Calculated properties

crystal  system  method  remark  TS energy shift, covered minus clean surface, gas-referenced [eV]
F-precovered Ir(211) (14.6 × 10¹⁴ F cm⁻²): H<sub>2</sub>* → 2 H*  periodic surface cell of 1.09 square nanometres  r²SCAN+rVV10//rev-vdW-DF2  the same calculation in rev-vdW-DF2 missed its lab check on clean surfaces' barriers; the layer has a lower arrangement that the search missed; the layer rearranges into a higher form than its reference, and a lower one may exist; getting through the layer probably has a higher barrier; the clean surface's value is doubtful; it binds differently on the clean surface; the top lies below the separated reactants or products  -0.18
reaction Mo((CH<sub>3</sub>)<sub>3</sub>CN)2(N(CH<sub>3</sub>)<sub>2</sub>)2* → Mo(CH<sub>3</sub>C(CH<sub>2</sub>)(CH<sub>3</sub>)N)((CH<sub>3</sub>)<sub>3</sub>CN)(N(CH<sub>3</sub>)<sub>2</sub>)2* + H* on Mo(321) precovered with 5.4 Si per nm²  periodic surface cell of 1.67 square nanometres  r²SCAN+rVV10//rev-vdW-DF2  the same calculation in rev-vdW-DF2 missed its lab check on clean surfaces' barriers; the clean surface was searched harder than the layer  2.18
reaction Ru(chd)(CO)3* + O* → Ru(chd)(CO)2* + CO2* on Ru(10-15) precovered with 5.9 O per nm²  1.69 nm² cell, chd: 1,3-cyclohexadiene  r²SCAN+rVV10//rev-vdW-DF2  the same calculation in rev-vdW-DF2 missed its lab check on clean surfaces' barriers; the barrier may be far too high, as the path may not begin at the reactant's lowest pose; the layer rearranges into a higher form than its reference, and a lower one may exist; the search may have missed a lower arrangement of the layer; the clean surface was searched harder than the layer; it binds differently on the clean surface; the clean surface's cell may differ in width; the clean surface's value is doubtful  3.11
CH<sub>3</sub>OH* → CH<sub>2</sub>OH* + H* on Rh(111) precovered with 1.3 hfac nm⁻²  1.57 nm² cell, hfac: hexafluoroacetylacetonate  rev-vdW-DF2  this method missed its lab check on clean surfaces' barriers; the clean surface's cell may differ in width  -0.40